Calculated properties

Task: estimate the RPBE on rescaled r2SCAN geometries result for cleavage along a (111) plane doped with Au at Rh sites in Rh (#225) (Au areal density 4.0 nm⁻², i.e. 1 per 4 in-plane primitive cells, uncharged cell, interlayer spacing 2.19 Å at the cut) (remark: the same calculation in r2SCAN missed its lab check; may be of another magnetic state).
Answer: segregation energy per Au atom from the bulk to the relaxed fracture surface (negative for an embrittler) -1.05 eV and relative change in relaxed work of separation with respect to the pure crystal -17.8 %